Computed values

Within CCSD(T) at the basis limit, the insertion of P(NH2) into H3Si-SiH3 is found to have an insertion barrier ΔE‡ of 11.36 kJ/mol, a reaction energy ΔE of -215.20 kJ/mol and an attacker singlet/triplet gap of 1.18 kJ/mol.
oxygen on a monolayer of Mo on Pt on Pd(111) was studied in RPA (GPAW, k points: 12), where its E_ads(O) at 1/4 ML equals -4.14 eV and its adsorption energy of oxygen on increasing the coverage from 1/4 to 1/2 ML equals -4.33 eV.
an amorphous Ti0.33(Si,Ge)0.67 contact on Si0.5Ge0.5 (sample 4) with the Ge atom at site 4 of layer 3 (coordinated to 1 Ti, 1 Ge and 3 Si) replaced by Ga was studied in HSE06 + spin-orbit coupling, where its segregation energy E_seg from the bulk equals -0.78 eV and its ΔΦBn equals 0.469 eV.
Within r²SCAN, the Σ19(331) GB of Rh decorated with O in interstice 1 is found to have a GB expansion eGB of 0.641 Å and a specific resistance of 0.614 fΩ m².
the S-doped Cu Σ3(110) twist GB (interstitial site 1) was studied in LDA (CP2K, on a learned potential's structure), where its specific resistance equals 0.523 fΩ m².
the Mo Σ5(310) grain boundary with C at interstitial site 1 was studied in r²SCAN, where its segregation energy per defect equals -2.49 eV, its grain boundary energy equals -0.7 J m-2, its GB expansion eGB equals 0.434 Å and its specific resistance equals 1.695 fΩ m².
Within r²SCAN (our DFT code, on a learned potential's structure), a (10-13) grain boundary in Ru with interstitial C at site 1 is found to have a specific resistance of 0.387 fΩ m².
Within PET-MAD (a learned potential), O_ads on Ir(111) (O2 dose 30 L, dosing temperature 200 K) is found to have an incremental adsorption energy per atom for the last O atoms of -0.84 eV and an integral adsorption energy per O atom of -2.33 eV.